First-principles data

We ran r2SCAN-L on trigonal Ti2TaS4Se2 (space group No. 156) (remark: doubtful: it includes the strain energy of another functional's geometry) and found that its formation energy is -1.16 eV per atom.

When MgZnSiAl2 (space group I4mm) is calculated with PBEsol, the volume is 17.6 Å³ per atom.

We ran PET-OMat-S (machine-learned potential) on rhombohedral Mo2Ti2HfN5 (space group No. 166) (remark: without LO-TO splitting) and found that its highest zone-center phonon is 545 cm⁻¹.

When MgCdZn4Se6 (space group Cm) (on the lattice of MgCdZn4S6) is calculated with PBEsol, the electron effective mass is 0.13 electron masses.

When monoclinic C16H12Se2 (space group No. 4) is calculated with HSE06+D3, the theoretical smallest direct gap is 3.243 eV and the hole mass (harmonic mean over directions) is 3.414 m_e.

We ran HSE06 on Cu3AuSn6 (space group R-3m) and found that its density of states within about 0.2 eV of the Fermi level is 0.365 states/eV per atom.

Experimentally, ZnS (zincblende, F-43m) has a band gap of 3.68 eV (300 K). We ran TPSS on 15R-ZnS (space group R3m) and found that its theoretical band gap is 2.37 eV.

When trigonal Bi2CN2O2 (space group No. 164) is calculated with WC (remark: without LO-TO splitting), the highest zone-center phonon is 2035 cm⁻¹.

When monoclinic Al2Ga2P3Sb (space group No. 8) is calculated with PBEsol, the hole mass (harmonic mean over directions) is 0.221 m_e, the shear modulus (Hill average) is 42.67 GPa, the Young's modulus (Hill average) is 107.7 GPa, the Poisson's ratio (Hill average) is 0.262 and the Vickers hardness (empirical estimate) is 6.443 GPa.

When trigonal VHf2S4Se2 (space group No. 156) is calculated with HSE06+D3(BJ) (remark: doubtful), the theoretical band gap is 0.47 eV.

When orthorhombic Ge7C (space group No. 25) (+3% (010) biaxial strain) is calculated with PBEsol, the volume is 20.7 Å³ per atom.

When monoclinic C38H22 (space group No. 14) (under an applied pressure of 0.5 GPa) is calculated with PET-MAD-S 1.6+D3(BJ) (machine-learned potential), the lowest optical phonon at the zone centre (negative if imaginary) is 33.62 cm⁻¹.

We ran LAK on cubic GaCoRuNb (space group No. 216) and found that its volume is 14.6 Å³ per atom.

When hexagonal Sn2AuNi3 (space group No. 191) (P6/mmm configuration, 67% heteroatomic pairs) is calculated with PBEsol, the theoretical band gap is 0.00 eV.

When hcp nickel (space group No. 194) is calculated with PBEsol (remark: without LO-TO splitting), the highest zone-center phonon is 305 cm⁻¹.

When monoclinic Cu6AgNi (space group No. 10) (under an applied pressure of 2.5 GPa) is calculated with PBEsol, the density of states within about 0.2 eV of the Fermi level is 0.364 states/eV per atom.

We ran r²SCAN on EuFCl (space group P4/nmm) (+1% uniaxial strain along [001]) and found that its volume is 19.3 Å³ per atom.

When murdochite-type MnMg6O8 (+0.5% [001] uniaxial strain) is calculated with PBEsol, the magnetic moment is 0.20 μB per atom.

When tetragonal AlTaTi2 (space group No. 123) is calculated with PET-OMat-S (machine-learned potential), the volume is 17.1 Å³ per atom.

When tetragonal Cu6MnCr (space group No. 123) is calculated with GAM (remark: not the ground state), the density of states within about 0.2 eV of the Fermi level is 0.414 states/eV per atom, the spin polarisation near the Fermi level is -47.22 % and the largest spin moment on one atom is 3.932 μB.

When tetragonal Ga5CoU (space group No. 123) is calculated with TM, the density of states within about 0.2 eV of the Fermi level is 0.527 states/eV per atom.

When rhombohedral CrVTi3N5 (space group No. 160) (-1% (0001) biaxial strain) is calculated with HSE06, the theoretical band gap is 0.00 eV.

We ran TM on rhombohedral RhBO3 (space group No. 167) and found that its electron effective mass is 1.67 electron masses.

We ran PET-OMat-S (machine-learned potential) on hexagonal Nb4SiC2P (space group No. 187) and found that its formation energy is -0.66 eV per atom.